DFT results

- Sr2SiSeS3 [P21]: DFT-r2SCAN magnetization M 0.00 μ_B/atom
- Sc2Br5Cl [Cm]: r2SCAN+D4 magnetization M 0.00 μ_B/atom
- RbLiCl2 [P3121]: DFT-r2SCAN magnetization M 0.00 μ_B/atom
- Li3Pb4 [P4/mmm]: DFT-r2SCAN magnetization M 0.00 μ_B/atom